MACE-MPA-0 (machine-learned potential) predicts that TiNbCr4 (F-43m) has a ΔHf of -0.1 eV per atom.
DFT (PBEsol) gives Mg2Hg2ZnS5 (Cm) (remark: doubtful) a ⟨ε∞⟩ of 6.372 and a static refractive index n(0) averaged over directions of 2.524.